compound; symmetry; case; method; remark; result
NbRuCoAg; Pmmm, No. 47; -; r²SCAN; -; "electronic DOS in a window of about ±0.4 eV centered on the Fermi energy 0.553 states/eV per atom; spin polarization near E_F -16.86 %; Voigt–Reuss–Hill shear modulus 94.82 GPa; polycrystalline Young's modulus (Hill) 244.2 GPa; maximum site-projected spin moment 1.497 μB; Poisson's ratio ν_H in the Hill approximation 0.288"
Sc3RhNi2SiGe2; Amm2; -; LDA; -; electronic DOS in a window of about ±0.4 eV centered on the Fermi energy 0.541 states/eV per atom
Mg2Y; I41/amd; -; r2SCAN+SOC; -; electronic DOS in a window of about ±0.4 eV centered on the Fermi energy 0.841 states/eV per atom
Mg₂CoAl₃; P6₃/mmc, No. 194; neutral Mg-on-Co antisite (MgCo), 36-site supercell; r2SCAN+rVV10; -; electronic DOS in a window of about ±0.4 eV centered on the Fermi energy 0.391 states/eV per atom
TaW₂SnS₈; -; neutral S vacancy defect (VS) (next to 2 Sn and 1 W) in a sheet, 36-site supercell; optPBE-vdW; -; electronic DOS in a window of about ±0.4 eV centered on the Fermi energy 0.238 states/eV per atom
Hf3Ir2CuAl3; P31m; Pt substituting for Ir, 1 in 6; HSE06; -; electronic DOS in a window of about ±0.4 eV centered on the Fermi energy 0.218 states/eV per atom
MgSc₄In₃; Pmma, No. 51; neutral In-on-Sc antisite (InSc) (site 2 of 2), 32-site supercell; r²SCAN; -; electronic DOS in a window of about ±0.4 eV centered on the Fermi energy 0.724 states/eV per atom
MgY₂AlN; P4/mmm, No. 123; -; v2-sregTM; -; electronic DOS in a window of about ±0.4 eV centered on the Fermi energy 0.221 states/eV per atom
bcc tantalum; -; substitutional Y atom (YTa), on 1 of 32 sublattice sites; SOGGA; -; electronic DOS in a window of about ±0.4 eV centered on the Fermi energy 1.280 states/eV per atom
K3ZnF6; I4/m; neutral Li interstitial, 30-atom cell; HSE06; -; electronic DOS in a window of about ±0.4 eV centered on the Fermi energy 0.391 states/eV per atom
B2 PdCu; Pm3̄m, No. 221; Na at the Pd position (NaPd), on 1 of 16 sublattice sites; PBEsol; doubtful: the average over energy may be far from the value at the Fermi level itself, and can even change the other way; electronic DOS in a window of about ±0.4 eV centered on the Fermi energy 0.795 states/eV per atom
NbCo5; C2/c; Ru substituting for Co (next to 10 Co and 2 Nb), 1 in 30; r²SCAN; -; "electronic DOS in a window of about ±0.4 eV centered on the Fermi energy 0.964 states/eV per atom; spin polarization near E_F -52.39 %; net magnetic moment of the simulation cell (spin only) 40.37 μB; maximum site-projected spin moment 1.702 μB"
Pt2Co4NiAl7; Pm; -; r²SCAN; -; "electronic DOS in a window of about ±0.4 eV centered on the Fermi energy 0.275 states/eV per atom; spin polarization near E_F 26.34 %; maximum site-projected spin moment 0.940 μB; mixing energy relative to Pt₂Ni₅Al₇ and Pt₂Co₅Al₇ in the P2/m structure -7.717 meV per atom"
Mg₂NiIn₈; P4/mmm, No. 123; neutral B interstitial (Bᵢ), 33-site supercell; HSE06; -; electronic DOS in a window of about ±0.4 eV centered on the Fermi energy 0.357 states/eV per atom
CaAu₈Al₄; C2/m, No. 12; -; v2-sregTM; -; electronic DOS in a window of about ±0.4 eV centered on the Fermi energy 0.316 states/eV per atom
MgZr4InC2; P-6m2; Si substituting for In, 1 in 4; r²SCAN; -; electronic DOS in a window of about ±0.4 eV centered on the Fermi energy 0.499 states/eV per atom